Simulation summary

## clean Ru(0001) vs. AlN(0001) with 75% of the surface Al atoms terminated by NH$_2$ and 25% by NH$_3$, initial uptake of tricarbonyl(trimethylenemethane)ruthenium after the inhibitor butanal (100 Pa; a full layer wherever it stays), gas-phase precursor at a pressure of 10 Pa
transition-state theory on r2SCAN+rVV10 (no better than guessing on published processes) results
remark: this method missed its lab check on sticking probabilities; first steps on ideal surfaces, not a film's selectivity; this approach missed its lab check on selectivity; uptake on AlN is rough; uptake on Ru(0001) may be too high
log10[uptake rate on Ru(0001) / uptake rate on AlN] at 150 °C: 8.9
log10[uptake rate on Ru(0001) / uptake rate on AlN] at 250 °C: 6.9
log10[uptake rate on Ru(0001) / uptake rate on AlN] at 350 °C: 5.6